Computed values

XeF2 adsorbed on β-Si3N4(0001) with 6.0 OH and 6.0 NH per nm², coverage 0.67 per nm², intact by r2SCAN+rVV10 (remark: the surface is metastable, as it has a lower form; at best metastable, as a reacted form is lower in r2SCAN+rVV10) → length of the shortest N-H···F H-bond, measured from the surface H atom to the acceptor 2.16 Å, maximum change in Xe–F bond length upon adsorption 0.042 Å
SiH₂I₂ adsorbed on hydroxylated α-cristobalite SiO₂(101) with 4.9 single Si–OH groups per nm², non-dissociative adsorption, θ = 0.61 nm⁻² by r2SCAN+rVV10 → length of the shortest O-H···I H-bond, measured from the surface H atom to the acceptor 2.86 Å, maximum change in I–Si bond length upon adsorption 0.015 Å, maximum change in Si–H bond length upon adsorption -0.002 Å
Se(SiMe3)2 adsorbed on hydroxylated α-Al2O3(0001), with 15.3 bridging OH per nm², non-dissociative adsorption, θ = 0.73 nm⁻² by r2SCAN+rVV10 → length of the shortest O-H···Se H-bond, measured from the surface H atom to the acceptor 2.55 Å, maximum change in Se–Si bond length upon adsorption 0.010 Å